crystal & space group & system & method & remark & result \\
\hline
ordered Sn$_{0.5}$Ge$_{0.25}$Si$_{0.25}$ & #115 & - & GFN1-xTB (tight binding) & - & lowest optical-branch frequency at the BZ center (negative for an imaginary mode) 19.30 cm⁻¹ \\
CaHf$_2$O$_6$Pb & #123 & - & PBEsol & - & lowest optical-branch frequency at the BZ center (negative for an imaginary mode) -195.7 cm⁻¹ \\
Ca$_2$HN & #164 & +4.5% [11-20]/[1-100] shear strain & LDA & - & lowest optical-branch frequency at the BZ center (negative for an imaginary mode) 187.1 cm⁻¹ \\
cubic K3Sb & Fm-3m & at 1 GPa & PET-OMAD-S (machine-learned potential) & - & lowest optical-branch frequency at the BZ center (negative for an imaginary mode) 70.49 cm⁻¹ \\
Zn3SSe2 & P3m1 & +1% uniaxial strain along [1-100], other dimensions held & PBEsol & - & lowest optical-branch frequency at the BZ center (negative for an imaginary mode) 48.35 cm⁻¹ \\
ZnTe & F-43m & +1.5% biaxial strain in the (110) plane & PBE & - & lowest optical-branch frequency at the BZ center (negative for an imaginary mode) 160.8 cm⁻¹ \\
InTe & - & two-dimensional crystal & MACE-MPA-0 (machine-learned potential) & - & lowest optical-branch frequency at the BZ center (negative for an imaginary mode) 32.32 cm⁻¹ \\
tetragonal O$_3$W & #129 & biaxially strained by -1.6% in the (001) plane & PET-MAD-S 1.6 (machine-learned potential) & - & lowest optical-branch frequency at the BZ center (negative for an imaginary mode) -124.5 cm⁻¹ \\
CuAu-ordered In$_{0.5}$Ga$_{0.5}$Sb & - & under biaxial strain of +2% in the (001) plane, other dimensions fixed & PBEsol & - & lowest optical-branch frequency at the BZ center (negative for an imaginary mode) 45.53 cm⁻¹ \\
BaH$_2$Te$_2$Ti & #25 & - & PET-OMat-S (machine-learned potential) & - & lowest optical-branch frequency at the BZ center (negative for an imaginary mode) 62.64 cm⁻¹ \\
CCr$_3$N$_3$Ta & #156 & -0.8% [0001] uniaxial strain & PET-MAD-S 1.6 (machine-learned potential) & - & lowest optical-branch frequency at the BZ center (negative for an imaginary mode) 139.7 cm⁻¹ \\
Se$_4$TaTl$_3$ & #217 & - & PBE & - & lowest optical-branch frequency at the BZ center (negative for an imaginary mode) 25.82 cm⁻¹; mean clamped-ion dielectric constant 7.302; orientationally averaged refractive index in the long-wavelength limit 2.702; optical birefringence (extraordinary minus ordinary) 0.000 \\
Co$_8$Fe$_3$Pd & #10 & - & PET-OMat-S (machine-learned potential) & - & lowest optical-branch frequency at the BZ center (negative for an imaginary mode) 75.66 cm⁻¹ \\
ordered Sc$_{0.5}$In$_{0.5}$N & #123 & -3% strain along [110], no Poisson relaxation & SevenNet-l3i5+D3(BJ) (machine-learned potential) & - & lowest optical-branch frequency at the BZ center (negative for an imaginary mode) 147.0 cm⁻¹ \\
IrNi$_2$Pt$_2$Si$_4$ & #156 & - & MACE-MPA-0 (machine-learned potential) & - & lowest optical-branch frequency at the BZ center (negative for an imaginary mode) 29.03 cm⁻¹ \\
alpha-BeCl$_2$ & #72 & biaxially strained by +1% in the (100) plane & r2SCAN+D3(BJ) & - & lowest optical-branch frequency at the BZ center (negative for an imaginary mode) 76.28 cm⁻¹ \\
Li2PdCd & Fm-3m & - & LDA & - & lowest optical-branch frequency at the BZ center (negative for an imaginary mode) 104.1 cm⁻¹ \\
AlAs$_3$Ga$_2$ & #156 & biaxially strained by +1.6% in the (0001) plane & PBEsol & - & lowest optical-branch frequency at the BZ center (negative for an imaginary mode) 54.48 cm⁻¹ \\
NTa & #194 & biaxially strained by -3% in the (0001) plane & optB88-vdW & - & lowest optical-branch frequency at the BZ center (negative for an imaginary mode) 151.2 cm⁻¹ \\
MoTe$_2$ & - & two-dimensional crystal, uniaxial strain of -0.8% in the sheet plane, transverse to the shortest primitive vector & LDA & - & lowest optical-branch frequency at the BZ center (negative for an imaginary mode) 120.0 cm⁻¹ \\
Ba$_2$HfO$_6$Zr & #123 & +2.25% strain along [001], no Poisson relaxation & PBEsol & - & lowest optical-branch frequency at the BZ center (negative for an imaginary mode) 80.23 cm⁻¹; mean clamped-ion dielectric constant 4.835 \\
Cd4SSeTe2 & P-42m & - & Stillinger-Weber (force field) & - & lowest optical-branch frequency at the BZ center (negative for an imaginary mode) 78.50 cm⁻¹ \\
hexagonal diamond Si & P63/mmc & +3% biaxial strain in the (0001) plane & SCC-DFTB (tight binding) & - & lowest optical-branch frequency at the BZ center (negative for an imaginary mode) 127.0 cm⁻¹ \\
MoTa$_3$ & #123 & biaxially strained by -1.5% in the (001) plane & EAM (force field) & - & lowest optical-branch frequency at the BZ center (negative for an imaginary mode) 84.55 cm⁻¹ \\
S$_2$V & - & two-dimensional crystal, constrained to the WS$_2$ lattice & MACE-MPA-0 (machine-learned potential) & - & lowest optical-branch frequency at the BZ center (negative for an imaginary mode) 192.4 cm⁻¹ \\
MgZnO2 & Pmc21 & +3% uniaxial strain along [100], other dimensions held & PBEsol & - & lowest optical-branch frequency at the BZ center (negative for an imaginary mode) 101.5 cm⁻¹; mean clamped-ion dielectric constant 3.819; orientationally averaged refractive index in the long-wavelength limit 1.954 \\
ordered W$_{0.5}$Mo$_{0.5}$S$_2$ & #187 & +1.5% [0001] uniaxial strain & r2SCAN+D3(BJ) & - & lowest optical-branch frequency at the BZ center (negative for an imaginary mode) 26.14 cm⁻¹ \\
CuPt-type In$_{0.5}$Ga$_{0.5}$P & - & under biaxial strain of +2% in the (0001) plane, other dimensions fixed & GFN1-xTB (tight binding) & - & lowest optical-branch frequency at the BZ center (negative for an imaginary mode) 57.45 cm⁻¹ \\
Al$_2$CoNi & #123 & under 16 GPa & MEAM (force field) & doubtful: it relaxed to a cell whose proportions differ from the given one's by over 8% & lowest optical-branch frequency at the BZ center (negative for an imaginary mode) 163.8 cm⁻¹ \\
ordered In$_{0.5}$Al$_{0.5}$N & #156 & +1.5% strain along [0001], no Poisson relaxation & PBEsol & - & lowest optical-branch frequency at the BZ center (negative for an imaginary mode) 143.4 cm⁻¹ \\
Au$_2$In$_3$Pd$_2$Sn & #38 & - & MACE-MPA-0 (machine-learned potential) & - & lowest optical-branch frequency at the BZ center (negative for an imaginary mode) 27.15 cm⁻¹ \\
Hf$_2$O$_6$PbSr & #25 & - & PBE & - & lowest optical-branch frequency at the BZ center (negative for an imaginary mode) 40.99 cm⁻¹ \\